## Ag2MgGeTe4 (#82)
HSE06 results
theoretical direct band gap: 1.12 eV

## Co5Ga (#12)
r2SCAN results
shear modulus: 77 GPa
tensile modulus: 203 GPa

## MgBeSi2P4 (#82)
a thermal average over PBEsol's bands (fitted to HSE06's) results
m*_cond (electrons): 0.38 m₀

## CaHf(BO3)2 (#148)
HSE06 results
formation energy per atom: -3.08 eV per atom

## In4Se3 (#58)
HSE06 with spin-orbit coupling where it matters, over all directions results
me*: 0.16 m₀

## Sr2Ga (#12)
r²SCAN+rVV10 results
magnetic moment: 0.00 μB per atom

## Zn2BeO3 (#44)
r²SCAN+rVV10 results
κL along the highest-κ direction at 300 K (r2SCAN, BTE): 26.91 W/m-K
gain in phonon thermal conductivity at 300 K on removing isotope scattering (r2SCAN with a dispersion correction): 9.93 %

## Cu2ZnGeSe2S2 (Pmn21)
r2SCAN results
BTE-calculated LTC along the a axis at 300 K using r2SCAN: 6.38 W/m-K
lattice thermal cond. κ_latt ∥ b (T = 300 K, r2SCAN, Boltzmann eq.): 4.71 W/m-K
lattice thermal conductivity along [001] at 300 K obtained by solving the BTE with r2SCAN force constants: 6.61 W/m-K
r2SCAN BTE mean free path Λ50 at 50% thermal conductivity accumulation at 300 K: 188.9 nm
average LTC at 300 K excluding isotope scattering, from r2SCAN Boltzmann transport calculations: 5.95 W/m-K
four-phonon scattering fraction for heat-carrying modes at 300 K from the Boltzmann transport equation with r2SCAN: 11.0 %